{"formula": "clean tungsten (110) surface", "case": "reaction ethanedithiol → C2H5S2* + H* (ethanedithiol = 1,2-ethanedithiol), 1.13 nm² cell, gas at 10 Pa", "xc": "transition-state theory on rev-vdW-DF2//r2SCAN+rVV10", "remark": "this method missed its lab check on sticking probabilities; an upper limit; no saddle was found", "log10(r_net / s⁻¹) per site at 150 °C, competing reactions neglected": 4.4, "log10(r_net / s⁻¹) per site at 250 °C, competing reactions neglected": 4.4, "log10(r_net / s⁻¹) per site at 350 °C, competing reactions neglected": 4.3, "log10(r_net / s⁻¹) per site at 450 °C, competing reactions neglected": 4.3}
{"formula": "amorphous In-Ga-Zn-O (In:Ga:Zn = 1:1:2)", "case": "Zn atom (bonded to 4 O at 1.92 to 1.97 Å), defect-free, quenched sample 5", "xc": "r2SCAN with semicore states", "remark": "such values missed their lab check; a learned potential made the glass", "electric quadrupole interaction constant C_Q(⁶⁷Zn) [MHz]": 24.5}
{"formula": "breaking of the germanium–germanium bond in Ge(GeH3)(SiH3)(OH)-GeH3 (a molecular model of SiGe) by the HF2⁻ ion in water", "case": "3 further explicit waters, etchant at 1 mol/L, direct path with no adduct", "xc": "PBE0-D3(BJ)/SMD//B3LYP-D4", "remark": "this method missed its lab check; ωB97M-V's barriers for Ge and SiGe are far above those from measured etch rates", "maximum Gibbs energy rise from the reactants or any minimum to a later transition state at 25 °C [kJ mol⁻¹]": 151.2, "base-10 logarithm of the per-bond Eyring rate in s⁻¹ at 25 °C and an etchant concentration of 1 mol L⁻¹": -13.7}
{"formula": "AlLuB4", "sg": "Cmmm", "case": "r2SCAN structure, axes c < a < b", "xc": "r²SCAN", "Sharvin conductance per unit area through the (001) plane [×10¹⁵ S/m²]": 0.494, "Sharvin conductance per unit area through the (100) plane [×10¹⁵ S/m²]": 0.268, "Sharvin conductance per unit area through the (010) plane [×10¹⁵ S/m²]": 0.222, "Sharvin conductance per unit area through the (110) plane [×10¹⁵ S/m²]": 0.267, "Sharvin conductance per unit area through the (101) plane [×10¹⁵ S/m²]": 0.461, "Sharvin conductance per unit area through the (011) plane [×10¹⁵ S/m²]": 0.470}
{"formula": "product complex of the gas-phase protolysis CoCp(CO)2 + CH3OH → Co(CH3O)(CO)2 + CpH", "case": "singlet", "xc": "r2SCAN-D4//ωB97X-D3(BJ)", "remark": "not checked against measurements", "H_rel (298 K, separated reactants as zero) [kJ mol⁻¹]": 92.8}
{"formula": "bare Mo(110) substrate", "case": "ordered monolayer of the alkyne C8H6 (R-C≡CH → RCC* + ½ H2, R = phenyl), 4.77 molecules per nm², 2 per cell", "xc": "rev-vdW-DF2", "remark": "this kind of calculation missed its lab check", "z_max(molecules) − z_max(uncoated surface), excluding H atoms [angstrom]": 6.0}
{"formula": "180° ferroelectric domain wall lying in the (10-10) plane of wurtzite AgI", "case": "the zigzag inversion boundary IDB*, at +3% biaxial strain across the polar axis", "xc": "HSE06 on r2SCAN+rVV10 geometries", "remark": "not checked against measurements", "domain wall energy density [mJ/m²]": 84.3, "domain-wall motion barrier per unit wall area [mJ/m²]": 52.8}
{"formula": "gas-phase dissociative ionization e⁻ + GeH2MeCl → GeH2Me⁺ + Cl + 2 e⁻", "xc": "r2SCAN-D4//ωB97X-D3(BJ)", "remark": "not checked against measurements", "thermochemical reaction threshold ΔE(0 K) [eV]": 11.63}
{"formula": "(111)-oriented CoSi2 with a bare surface ending in the atomic planes Si, Co, Si", "case": "surface Si atom (bonded to 3 Co and 3 Si, and to N of the adsorbate; 0.1 Å below the adsorbate-free surface's top heavy atom) beside intact adsorbed aniline, coverage 0.91 per nm²", "xc": "RPBE ΔSCF on r2SCAN+rVV10 geometries", "remark": "its lab check passed, but had no case like this", "EB(Si 2p3/2) (EF = 0, calibrated to one experimental line) [eV]": 99.57, "Si 2p3/2 relative binding energy (substrate line set to zero) [eV]": 0.07}
{"formula": "clean platinum (111) surface", "case": "full inhibitor layer of butylphosphonic acid (bound by BuPO3H2 → PC4H10O3* + ½ H2), 1.67 nm² cell, 4.8 molecules per nm²", "xc": "r2SCAN+rVV10", "remark": "the full layer is bonded otherwise than a lone molecule", "work function [eV]": 6.42}
{"formula": "GaN(10-10) with all top-layer Ga and N atoms singly terminated by OH and H, respectively", "case": "etch step *Ga + *OH + HF(g) + HF(g) → *Ga-F + HF(g) + H2O(g) (HF turning OH into H2O, with a second HF as the proton's relay), 0.99 nm² cell", "xc": "HSE06-D3(BJ)//r2SCAN+rVV10", "remark": "the saddle covers only a later part of the step", "calculated thin-slab energy gap at the reaction saddle point, taking surface states into account [eV]": 3.84}
{"formula": "substrate-free HfO2 film with a thickness of 8 cation layers, cut parallel to the (101) plane of the polar Pca21 crystal", "case": "polar axis c, with 1 × (Cl⁻ added on the positive face and H⁺ added on the negative face) per 36 Å² cell", "xc": "one-shot HSE06 on r2SCAN+rVV10 orbitals and geometries", "remark": "not checked against measurements; sensitive to the arrangement of H", "change in ionization potential relative to the bare film (from the bulk VBM, averaged over both surfaces) [eV]": 0.03}
{"formula": "gas-phase reaction CFCOH → CHF + CO", "xc": "PBE0-D3(BJ)", "remark": "not checked against measurements", "reaction enthalpy at 298 K [kJ mol⁻¹]": 89.3, "entropy of reaction at 298 K and 1 bar [J/(mol K)]": 148}
{"formula": "α-cristobalite SiO2(101) slab with single (Q3) silanols at a coverage of 4.9 nm⁻²", "case": "N atom (in C10H29N4Ta; bonded to H, 2 C and Ta; donating an H bond to O; one of 2 alike) of reacted Ta(NtBu)(NMe2)3 (turned into C10H29N4Ta (with H2 from the slab, on O)), coverage 0.61 per nm²", "xc": "HSE06 ΔSCF on r2SCAN+rVV10 geometries", "remark": "not checked against measurements; other products may be lower", "core-level N 1s binding-energy shift (relative to N bonded to 2 C and Ta in gaseous Ta(NtBu)(NMe2)3) [eV]": 2.38}
{"formula": "reaction AlH2(iPr-amd)* → AlH(iPr-amd)* + H* on Cu(111)", "case": "iPr-amd: N,N'-diisopropylacetamidinate", "xc": "rev-vdW-DF2", "remark": "this method puts whole depositions too far uphill", "ΔrE for separately adsorbed species [eV]": -0.32}
{"formula": "one Y atom on a free-standing graphene membrane with a H-terminated nanopore made by removing one six-membered ring, with 6 rim atoms bearing one H each", "case": "where it lands", "xc": "r2SCAN+rVV10", "remark": "this method missed its lab check", "distance from the sheet's mid-plane [angstrom]": 1.97}